DFT results

V2W, (10-10) film, about 11 Å thick ({211} on the underlying cubic axes), with Nb for the outermost V by DFT (PBEsol) → near-Fermi-level density of states (DOS, window half-width ≈ 0.2 eV) 1.168 states/eV per atom
In2CuAu3Sn3 [P3m1], (11-20) surface, 6.9 Å film by HSE06 hybrid DFT → near-Fermi-level density of states (DOS, window half-width ≈ 0.2 eV) 0.429 states/eV per atom
Au3Ag2 intermetallic [P4/m, tetragonal], (110) surface plane, 18.0 Å thick layer by DFT-LDA → near-Fermi-level density of states (DOS, window half-width ≈ 0.2 eV) 0.260 states/eV per atom
Ag2Cu intermetallic [P4/nmm, tetragonal] by rMS-RPBEl → near-Fermi-level density of states (DOS, window half-width ≈ 0.2 eV) 0.281 states/eV per atom
terbium aluminum germanide TbAl2Ge2 [P-3m1, trigonal] by PBEsol+SOC → near-Fermi-level density of states (DOS, window half-width ≈ 0.2 eV) 1.671 states/eV per atom, highest spin moment of any atom 5.580 Bohr magnetons, maximum absolute local orbital moment 1.809 Bohr magnetons
MnP-type RhSb (001), 15.8 Å thick layer by r2SCAN meta-GGA → near-Fermi-level density of states (DOS, window half-width ≈ 0.2 eV) 0.388 states/eV per atom
Sc4Pd2AgIn intermetallic [R-3m, rhombohedral] by r2SCAN+rVV10 → near-Fermi-level density of states (DOS, window half-width ≈ 0.2 eV) 0.609 states/eV per atom
magnesium iridium silicide Mg2Ir2Si [P4/mbm, tetragonal], (100) surface plane, 9.1 Å thick layer by r2SCAN+SOC (remark: doubtful) → near-Fermi-level density of states (DOS, window half-width ≈ 0.2 eV) 0.475 states/eV per atom
CoSn2 [I4/mcm], (100) surface, 9.4 Å film by GAM → near-Fermi-level density of states (DOS, window half-width ≈ 0.2 eV) 0.755 states/eV per atom
ScZrRuCo intermetallic [F-43m, cubic], (110) surface plane, 8.9 Å thick layer by HSE06 hybrid DFT → near-Fermi-level density of states (DOS, window half-width ≈ 0.2 eV) 0.602 states/eV per atom
AgCu7 intermetallic, (100) surface slab, roughly 7 Å in thickness, outermost Ag sites occupied by Rh by mBEEF → near-Fermi-level density of states (DOS, window half-width ≈ 0.2 eV) 0.340 states/eV per atom
Hf5Zn intermetallic [P4/mmm, tetragonal], (110) surface plane, 8.9 Å thick layer by DFT (PBEsol) → near-Fermi-level density of states (DOS, window half-width ≈ 0.2 eV) 1.349 states/eV per atom
MnCuGa intermetallic [P-62m, hexagonal], (10-10) surface plane, 8.1 Å thick layer by r2SCAN meta-GGA → near-Fermi-level density of states (DOS, window half-width ≈ 0.2 eV) 0.477 states/eV per atom, spin polarization near the Fermi level -30.71 %, highest spin moment of any atom 4.122 Bohr magnetons
YRhGa [Pnma], (010) surface, 8.5 Å film by r2SCAN+SOC → near-Fermi-level density of states (DOS, window half-width ≈ 0.2 eV) 0.672 states/eV per atom
Ti2Pt2Pd intermetallic [P4/mbm, tetragonal], (100) surface plane, 10.9 Å thick layer by r2SCAN+SOC → near-Fermi-level density of states (DOS, window half-width ≈ 0.2 eV) 0.898 states/eV per atom
gadolinium cobalt aluminum germanide Gd2CoAl4Ge2 [I4/mmm, tetragonal] by HSE06 hybrid DFT → near-Fermi-level density of states (DOS, window half-width ≈ 0.2 eV) 0.199 states/eV per atom, spin polarization near the Fermi level -3.23 %, highest spin moment of any atom 7.111 Bohr magnetons